DFT results

RuPtBaO₆ (space group P312)
functional: r²SCAN
saturation magnetisation μ_0M_s: 0.17 T
spin polarization P at the Fermi energy: 100 %

Os₂CoBa₄O₁₂ (space group R3̄m)
functional: r²SCAN+U
saturation magnetisation μ_0M_s: 0.045 T
spin polarization P at the Fermi energy: -100 %